[LDA on rescaled PBEsol geometries] Rh (space group Fm-3m, no. 225), cobalt impurity atom on the (111) facet, unreconstructed, with the B step (close-packed, with a triangular microfacet), on the vicinal (332) surface with terraces 12.3 Å wide, one Co per 8.0 Å of step, relative to Co in place of a top-layer Rh atom in the terrace's middle (remark: not checked against measurements): site energy for substitution of a step-edge Rh atom = -0.14 eV, substitutional site energy at a surface-layer Rh position at the step bottom = 0.05 eV, relative energy of the step-bound adatom configuration (additional Rh atom taken at the bulk energy per atom) = 0.36 eV, relative energy of the adatom-on-terrace configuration (additional Rh atom taken at the bulk energy per atom) = 1.18 eV